Simulation summary

According to DD-PBE0 on r2SCAN geometries, an interstitial Al atom in hydrogenated amorphous carbon (a-C:H) containing 36 at.% H (q = +1, EF = Eg/2 above the VBM, average of the lowest-energy sites of all cells) (remark: not checked against measurements; the glass is a bond-switching model; the glass settled further in some cells; charge or spin leaves the guest in some cells; an electronic state is unsure) has a formation energy with μ_Al set to the energy of an isolated Al atom of -1.19 eV. At the harmonic transition-state theory on optB88-vdW//rev-vdW-DF2 level, the surface step CH2C(O)CHO* + O* → CH2C(O)CO* + OH* on the (111) face of copper (remark: the same calculation in rev-vdW-DF2 missed its lab check on barriers) shows a log10 of the forward rate constant in s⁻¹ at 200 °C, per site at unit coverages of 1.7, a log10 of the forward rate constant in s⁻¹ at 300 °C, per site at unit coverages of 3.8, a log10 of the forward rate constant in s⁻¹ at 400 °C, per site at unit coverages of 5.3 and a base-10 logarithm of the per-site reverse rate constant in s⁻¹ at 300 °C and unit coverages of 3.3. At the r2SCAN with spin–orbit coupling level, fluorite-type LuH2 (Fm-3m) (r2SCAN structure) shows a ρ₀λ figure of merit in the constant-mean-free-path approximation of 13.9 ×10⁻¹⁶ Ω m². According to B3LYP-D4/C-PCM, the fifth transition state in the aqueous cleavage of the Si-N bond of Si(NH2)2(OH)-NHSiH3 (a cluster model of silicon nitride) by water (3 further explicit waters, in pure water, associative path; at this point: Si-N breaks) has a distance between the central Si and the leaving N of 2.368 Å and an imaginary-mode frequency νi (magnitude) of 123 cm-1.